[PBEsol at r2SCAN's lattice] monoclinic hafnium(IV) oxide, nearest-neighbor Ta_Hf–C_O pair, charge -1, at a 4-fold site of O, C1 symmetry: bond length r(C–Ta) in the defect centre = 1.970 Å